Simulation summary

Within r2SCAN with HSE06 band edges, the point defect W_B in zinc blende BP [F4̄3m, No. 216] is found to have a highest stable charge of 1 e and a lowest stable charge of -1 e.

The point defect Gd_Ti in rutile TiO₂ [P4₂/mnm, No. 136] was studied in DD-RSH-CAM (remark: this method missed its lab check), where its highest stable charge equals 1 e and its lowest stable charge equals -1 e.

N on O's site in HfZrO4 [P-1] (an ordered alloy, on the 2i site with 1 Hf + 2 Zr + 1 O neighbours at a mean 2.20 Å) was studied in r2SCAN with HSE06 band edges (remark: a further charge may be stable; this method missed its lab check), where its highest stable charge equals 5 e and its lowest stable charge equals -1 e.

Within r2SCAN+rVV10 with HSE06 band edges, the point defect Ruᵢ in zinc blende ZnTe (remark: a lower state may be missing; a further charge may be stable) is found to have a highest stable charge of 2 e.